Formula, Symmetry, Case, Functional, Relative change in the (0001) interplanar spacing [%]
B3P2Sb, P3m1, -0.5% biaxial strain in the (0001) plane, DFT (r2SCAN), 0.109
MgCd2S2Te, P3m1, +4.5% biaxial strain in the (0001) plane, hybrid DFT (HSE06), -3.292
Ni2SnSb, "P-6m2, #187", (0001) in-plane biaxial strain of -1.2%, DFT (r2SCAN), 1.340
2H-niobium(IV) selenide, -, (0001) in-plane biaxial strain of +4.5%, r2SCAN+D3(BJ), -2.295
TiMo3S6Te2, "P3m1, #156", (0001) in-plane biaxial strain of +1.5%, r2SCAN+D3(BJ), -0.625
VS2, R-3m, +1.6% biaxial strain in the (0001) plane, r2SCAN+D3(BJ), 0.171
GaAlP2, "R-3m, #166", (0001) in-plane biaxial strain of +2%, DFT (PBEsol), -0.714
InGa3AlSb5, R3m, +1% biaxial strain in the (0001) plane, DFT (r2SCAN), -0.480
Sr2Au3Ge, R-3m, -0.75% biaxial strain in the (0001) plane, DFT (r2SCAN), 0.676
In2Ga2S3Se, R3m, +1% biaxial strain in the (0001) plane, r2SCAN+D3(BJ), -0.652
GeSi3, "P-6m2, #187", (0001) in-plane biaxial strain of -2%, DFT (r2SCAN), 0.618
Cd4Hg2STe5, P3m1, -1% biaxial strain in the (0001) plane, DFT (r2SCAN), 0.835